Calculated properties

compound; symmetry; method; calculated fundamental gap at the DD-RSH-CAM level [eV]
ZnBeSi2N4; I-4, No. 82; DD-RSH-CAM; 5.60